| Compound | Symmetry | System | Functional | Energy relative to the unstrained cell [meV/atom] | Uniaxial stress, positive in tension [GPa] |
|---|---|---|---|---|---|
| monoclinic LuScTa2O8 | P2 | +2.25% uniaxial strain along [001] | SevenNet-0 (machine-learned potential) | 3.719 | 4.349 |
| PtPd2 | I4/mmm | -2% uniaxial strain along [100] | EAM (force field) | 3.811 | -4.277 |